Simulation summary

Formula, Symmetry, Case, Method, Remark, Highest zone-center phonon frequency [cm-1]
NaScNi4Si2, P-6m2, -, PET-OMat-S (machine-learned potential), without LO-TO splitting, 375
CaNdV2O5, P4/mmm, -, PET-OMat-S (machine-learned potential), without LO-TO splitting, 691
NaGaSeTe, R3m, -, PBE+D3(BJ), without LO-TO splitting, 179
KMgAs, P4/nmm, +1.5% biaxial strain in the (100) plane, PW91, without LO-TO splitting, 301
CoNiSi2P2, R3m, -, MACE-MPA-0 (machine-learned potential), without LO-TO splitting, 306
CaCdF4, P4/mmm, -, DFT-PBE, without LO-TO splitting, 381
MnZnOS, P3m1, -, SevenNet-l3i5 (machine-learned potential), without LO-TO splitting, 400
ordered Mg0.4Zn0.6O, R3m, -, MACE-MPA-0 (machine-learned potential), without LO-TO splitting, 564
MgCdZn2S4, P3m1, (0001) in-plane biaxial strain of -2%, DFT-PBEsol, without LO-TO splitting, 391
GaAl3N4, P-43m, +2% biaxial strain in the (001) plane, DFT-PBE, without LO-TO splitting, 683
B2NP, P-6m2, using the B2NAs cell parameters, rev-vdW-DF2, without LO-TO splitting, 1152
GaTaC2, R3m, -, MACE-MPA-0 (machine-learned potential), without LO-TO splitting, 574
Li4CSe6O, P31m, -, MACE-MPA-0 (machine-learned potential), doubtful: it relaxed to a cell whose proportions differ from the given one's by over 8%; without LO-TO splitting, 709
PbBeS2, R3m, -, MACE-MPA-0 (machine-learned potential), without LO-TO splitting, 427
L12 LuGa3, -, -, BLYP, without LO-TO splitting, 156
AgW, Pm-3m, -, EAM (force field), without LO-TO splitting, 193